aluminum nitride, molybdenum incorporated on the aluminum sublattice (MoAl), charge +2, spin 1/2, about Cs symmetry, nucleus: Mo with 4 N at 1.88 to 1.95 Å, part of the defect and with the most spin by PBEsol on HSE06 geometries (remark: not checked against measurements) → quadrupole coupling eQVzz/h of ⁹⁵Mo -5.81 MHz
zinc blende silicon carbide, vacancy-phosphorus pair (VSi–PSi), ground-state structure at each charge state q by HSE06 hybrid DFT (remark: the spin is unsure; not checked against measurements) → transition level above valence band (0/-1) 1.92 eV, pressure coefficient of the transition level's height above the valence band (0/-1) 0 meV/GPa, pressure coefficient of the transition level's depth below the conduction band (0/-1) -3 meV/GPa
BN in the cubic F-43m structure with 6.25% of the N atoms replaced by Si (5.3×10²¹ cm⁻³), neutral dopants in a periodic supercell, lattice constants fixed at the undoped r2SCAN values, -43m site symmetry, without SOC by TASK on r²SCAN geometries (remark: not checked against measurements; another form is close in energy, and other methods may prefer it; its carriers are neither clearly free nor bound; the valence band edge is ill-defined) → computed mean energy of the lowest minority-spin impurity band in the gap (above the valence band edge) 1.65 eV, computed bottom of the lowest minority-spin impurity band in the gap (above the valence band edge) 1.46 eV, computed top of the lowest minority-spin impurity band in the gap (above the valence band edge) 2.47 eV, filling of the lowest minority-spin impurity band in the gap 96 %, share on Si of the lowest minority-spin impurity band in the gap 29 %, share on Si's neighbors of the lowest minority-spin impurity band in the gap 35 %
adsorbed CH3OH → adsorbed CH3O + adsorbed H on Rh(111) bearing 2.5 Me-amd ligands per nm², 1.57 nm² cell, Me-amd: N,N'-dimethylacetamidinate by rev-vdW-DF2 → O-H distance in the transition state (breaking bond) 1.53 Å, magnitude of the transition state's imaginary frequency (rigid slab) 421 cm-1, net Bader charge on the adsorbate in the transition state -0.34 e, zero-point correction to the forward barrier -0.19 eV